Simulation summary

crystal; theory; remark; result; measured
AgScO2 (0001) [R-3m] covered by Ga2O3 (01-12) [R-3c]; r2SCAN+rVV10; -; "work of separation W_sep 1.05 J/m²; shortest interfacial contact distance 2.11 Å; interface dipole potential step ΔV 0.26 eV"; -
interface between Pd and CdTe (110); r2SCAN with HSE06 band edges; "this method failed a lab check: a barrier's change between two contacts on one III–V crystal; this method failed a lab check: a barrier's change between two nitrides or other such compounds on Si or Ge"; "electron injection barrier 0.24 eV; hole injection barrier 1.00 eV"; "Pd on CdTe: Schottky barrier for electrons 0.86 eV (300 K, n-type; average where reported values spread)"
Ba3MgNb2O9 (11-20) [P-3m1] on an InP (110) [F-43m] substrate; r2SCAN+rVV10 with HSE06 band edges; -; "valence band offset Ev(Ba3MgNb2O9) − Ev(InP) -2.74 eV; conduction band offset Ec(Ba3MgNb2O9) − Ec(InP) 0.13 eV"; -
SrBi2Ta2O9 (100) [Cmc2_1] covered by Ca3WO6 (001) [P2_1/c]; r2SCAN+rVV10; -; "shortest interfacial contact distance 2.11 Å; interface dipole potential step ΔV -2.92 eV"; -
ZrO2 with a Sn3Mo metal gate; r2SCAN with HSE06 band edges; "a learned potential made the glass; doubtful"; hole injection barrier 3.606 eV; -
Nb2C (01−12)/Mo (110) interface; r2SCAN+rVV10; -; "work of separation W_sep 4.05 J/m²; adhesion energy Wad (capped at twice the metal's surface energy) 4.05 J/m²; wetting angle 78 °; interlayer distance at the interface 1.93 Å"; -
Ga0.6Si0.4O1.46N0.16/4H-SiC; r2SCAN with hybrid band edges; "a learned potential made the glass; this method failed a lab check: barrier for electrons"; conduction band offset (CBO, Ga0.6Si0.4O1.46N0.16 minus 4H-SiC) 0.354 eV; -
CaF2 (110) [Fm-3m] covered by BiFeO3 (11-20) [R3c]; r2SCAN+rVV10; -; "work of separation W_sep 1.06 J/m²; shortest interfacial contact distance 2.27 Å; interface dipole potential step ΔV 0.82 eV"; -
La2SiO5 (010) [P2_1/c] on a Ba2PCl (0001) [R-3m] substrate; r2SCAN+rVV10 with HSE06 band edges; -; "valence band offset Ev(La2SiO5) − Ev(Ba2PCl) -3.17 eV; conduction band offset Ec(La2SiO5) − Ec(Ba2PCl) 1.26 eV"; -
amorphous-SiO2/mostly crystalline HfO2 interface with an oxide layer of La and Pa in a 50:50 ratio; r2SCAN with HSE06's opening; a learned potential made the glass; computed slab band-gap energy 4.254 eV; -
Pm-3m KTaO3(110) on Fm-3m TmN(100); r2SCAN+rVV10 with HSE06 band edges; 4f levels left out; "valence band offset Ev(KTaO3) − Ev(TmN) -3.36 eV; conduction band offset Ec(KTaO3) − Ec(TmN) -0.86 eV"; -
Sn(100) on TaSi2(0001) (C40 structure); r2SCAN+rVV10; -; "work of separation W_sep 1.93 J/m²; adhesion energy Wad (capped at twice the metal's surface energy) 1.19 J/m²; wetting angle 0 °; interlayer distance at the interface 2.53 Å"; -
HgF2 (111) [Fm-3m] covered by Pt2Si3 (0001) [P6_3/mmc]; r2SCAN+rVV10; -; "shortest interfacial contact distance 1.65 Å; interface dipole potential step ΔV -1.50 eV"; -
PdSi (011)/Au (001) interface; r2SCAN+rVV10; -; "work of separation W_sep 2.51 J/m²; adhesion energy Wad (capped at twice the metal's surface energy) 2.51 J/m²; wetting angle 37 °; interlayer distance at the interface 1.62 Å"; -
film of Cu3Sn (100) [Pmmn] on AgInSe2 (101) [I-42d]; r2SCAN+rVV10 with HSE06 band edges; this method failed a lab check: a barrier's change between two metals on one substrate; "electron injection barrier -0.18 eV; hole injection barrier 1.06 eV"; -
interface between NbO and ZnO (0001); r²SCAN; -; areal energy density of the interface -3.98 J/m²; -
PbTiO3 (100) [P4mm] covered by ZnS (110) [F-43m]; r2SCAN+rVV10; -; "work of separation W_sep 0.74 J/m²; shortest interfacial contact distance 2.04 Å; interface dipole potential step ΔV 1.13 eV"; -
LaRhO3 (100) [Pnma] covered by NdGaO3 (001) [Pnma]; r2SCAN+rVV10; -; "work of separation W_sep 3.33 J/m²; shortest interfacial contact distance 1.98 Å; interface dipole potential step ΔV 0.41 eV"; -
PbTi3O7 (100) [P2_1/m] covered by TaN (10-11) [P-6m2]; r2SCAN+rVV10; -; "shortest interfacial contact distance 1.87 Å; interface dipole potential step ΔV 1.00 eV"; -
ZrO2 with a ReW metal gate; r2SCAN with HSE06 band edges; "a learned potential made the glass; doubtful"; hole injection barrier 3.753 eV; -
interface between TaIr and BP (110); r²SCAN; -; areal energy density of the interface 1.76 J/m²; -
1L-HfSeS/1L-Mo0.75W0.25Te2; HSE06 with r2SCAN's spin-orbit shift; -; "computed energy gap of Mo0.75W0.25Te2 1.328 eV; computed energy gap of HfSeS 1.411 eV"; -
P63/mmc BN(0001) on P63/mmc InGaO3(0001); r2SCAN+rVV10 with HSE06 band edges; -; "valence band offset Ev(BN) − Ev(InGaO3) 2.74 eV; conduction band offset Ec(BN) − Ec(InGaO3) 4.96 eV"; -
interface between TaIr3 and 6H-SiC (0001); r²SCAN; -; areal energy density of the interface 1.59 J/m²; -
Ag2MoO4 (111) [Fd-3m] on a RbLuS2 (0001) [R-3m] substrate; r2SCAN+rVV10 with HSE06 band edges; -; "valence band offset Ev(Ag2MoO4) − Ev(RbLuS2) -0.69 eV; conduction band offset Ec(Ag2MoO4) − Ec(RbLuS2) -0.42 eV"; -
interface between TiGa3 and SiGe (110); r²SCAN; -; areal energy density of the interface 1.05 J/m²; -
R-3m Bi(0001) on I-42d AgGaS2(110); r2SCAN+rVV10; -; "shortest interfacial contact distance 2.87 Å; interface dipole potential step ΔV -0.96 eV"; -
1L PtS2 in contact with NiSi2 (111); r2SCAN+rVV10 with HSE06 band edges; this method failed a lab check: a barrier's change between two contacts, against spectra; "electron injection barrier 0.956 eV; hole injection barrier 1.695 eV"; -
Cu2GeS3 (010) [Cc] on an As2Te3 (001) [C2/m] substrate; r2SCAN+rVV10 with HSE06 band edges; -; "valence band offset Ev(Cu2GeS3) − Ev(As2Te3) -0.41 eV; conduction band offset Ec(Cu2GeS3) − Ec(As2Te3) 0.16 eV"; -
interface between Hf5Si3 and Si (111), with interfacial In; r2SCAN with HSE06 band edges; this method failed its lab check; "electron injection barrier 0.40 eV; hole injection barrier 0.72 eV"; -
Al2O3 with a crystalline ZrC metal gate, with 7 interfacial O atoms per nm²; r2SCAN with HSE06 band edges; "a learned potential made the glass; doubtful"; hole injection barrier 4.277 eV; -
MgTiO3 (0001)/Ir (001) interface; r2SCAN+rVV10; this method failed a lab check: a work of adhesion's change between two substrates; "work of separation W_sep 0.97 J/m²; adhesion energy Wad (capped at twice the metal's surface energy) 0.97 J/m²; wetting angle 137 °"; -